Compound; System; Method; Remark; Result
amorphous indium-zinc oxide (2:1 In:Zn); "O atom (bonded to 3 In and 1 Zn; 2.62 Å from the defect) at an O vacancy holding two H (charge +2; as one H on metal and a hydroxyl; the missing O was bonded to 4 In; nearest metals In at 1.9 Å, In at 2.0 Å, In at 2.4 Å, In at 2.6 Å and In at 3.3 Å)"; HSE06 on r²SCAN geometries; "such values missed their lab check; a learned potential made the glass; includes a lasting rearrangement of the glass"; ¹⁷O quadrupolar coupling constant C_Q 5.26 MHz
amorphous In-Ga-Zn-O (In:Ga:Zn = 3:2:1); "O atom (bonded to 3 Ga; 3.88 Å from the defect) at an O vacancy holding two H (charge 0; as two H on metals; the missing O was bonded to 1 In, 1 Ga and 1 Zn; nearest metals Ga at 1.8 Å, Zn at 1.9 Å, In at 2.2 Å, Ga at 3.2 Å and Ga at 3.5 Å)"; r²SCAN; "such values missed their lab check; a learned potential made the glass"; "¹⁷O quadrupolar coupling constant C_Q 6.17 MHz; electric field gradient asymmetry parameter 0.16"